{"formula": "a-InZnO (In:Zn = 1:5)", "case": "O atom (bonded to 1 In and 3 Zn; 3.42 Å from the defect) at interstitial H (charge +1; as a hydroxyl; nearest metals Zn at 2.3 Å, Zn at 2.4 Å, Zn at 2.5 Å, Zn at 2.5 Å and Zn at 2.8 Å)", "xc": "LAK on r2SCAN geometries", "remark": "such values missed their lab check; a learned potential made the glass", "quadrupole coupling C_Q of ¹⁷O [MHz]": 2.14}
{"formula": "amorphous In-Ga oxide (In:Ga = 1:5)", "case": "O atom (bonded to 3 Ga; 2.39 Å from the defect) at interstitial H (charge +1; as a hydroxyl; nearest metals Ga at 2.4 Å, Ga at 2.5 Å, Ga at 2.6 Å, Ga at 2.8 Å and Ga at 3.1 Å)", "xc": "r2SCAN", "remark": "such values missed their lab check; a learned potential made the glass; includes a lasting rearrangement of the glass", "quadrupole coupling C_Q of ¹⁷O [MHz]": 6.02, "field-gradient asymmetry η": 0.25}
{"formula": "amorphous In-Ga oxide (In:Ga = 2:1)", "case": "O atom (bonded to 3 In; 3.03 Å from the defect) at an O vacancy holding one H (charge +1; as H on metal; the missing O was bonded to 4 In; nearest metals In at 2.0 Å, In at 2.2 Å, In at 2.3 Å, In at 2.6 Å and In at 3.6 Å)", "xc": "LAK on r2SCAN geometries", "remark": "such values missed their lab check; a learned potential made the glass", "quadrupole coupling C_Q of ¹⁷O [MHz]": 5.05}
{"formula": "a-GaZnO (Ga:Zn = 5:1)", "case": "O atom (neighbours Ga at 1.88 Å (which has 5 O), Ga at 1.90 Å (4 O), Ga at 1.98 Å (6 O), Zn at 2.48 Å (4 O); 2.59 Å from the defect) at interstitial H (charge -1; as H on metal; nearest metals Zn at 1.7 Å, Ga at 1.7 Å, Zn at 2.5 Å, Ga at 2.9 Å and Ga at 3.1 Å)", "xc": "HSE06 on r2SCAN geometries", "remark": "such values missed their lab check; a learned potential made the glass; usually not the lowest form at this charge", "quadrupole coupling C_Q of ¹⁷O [MHz]": 4.29, "field-gradient asymmetry η": 0.63}
{"formula": "a-InGaO (In:Ga = 1:1)", "case": "O atom (bonded to 2 In and 2 Ga at 1.84 to 2.57 Å), melt-quench model no. 8, without defects", "xc": "HSE06 on r2SCAN geometries", "remark": "such values missed their lab check; a learned potential made the glass", "quadrupole coupling C_Q of ¹⁷O [MHz]": 3.87}
{"formula": "a-GaZnO (Ga:Zn = 1:5)", "case": "O atom (bonded to 1 Ga and 2 Zn; 2.96 Å from the defect) at interstitial H (charge +1; as a hydroxyl; nearest metals Zn at 2.3 Å, Zn at 2.4 Å, Zn at 2.4 Å, Ga at 2.6 Å and Zn at 3.1 Å)", "xc": "LAK on r2SCAN geometries", "remark": "such values missed their lab check; a learned potential made the glass; includes a lasting rearrangement of the glass", "quadrupole coupling C_Q of ¹⁷O [MHz]": 4.36}
{"formula": "amorphous In-Ga-Zn oxide (In:Ga:Zn = 1:3:2)", "case": "O atom (bonded to 1 In, 1 Ga and 1 Zn at 1.85 to 2.05 Å), defect-free, quenched sample 8", "xc": "HSE06 on r2SCAN geometries", "remark": "such values missed their lab check; a learned potential made the glass", "quadrupole coupling C_Q of ¹⁷O [MHz]": 5.19}
{"formula": "a-InZnO (In:Zn = 5:1)", "case": "O atom (bonded to 4 In at 2.15 to 2.29 Å), melt-quench model no. 4, without defects", "xc": "r2SCAN", "remark": "such values missed their lab check; a learned potential made the glass", "quadrupole coupling C_Q of ¹⁷O [MHz]": 0.94, "field-gradient asymmetry η": 0.70}